[DFT-PBEsol] CrBr₂Cl, two-dimensional (2D) nanosheet (remark: doubtful: the cell and its end members may not have kept one structure): alloy formation energy referenced to the corresponding CrBr₃ and CrCl₃ sheets = 2.763 meV/atom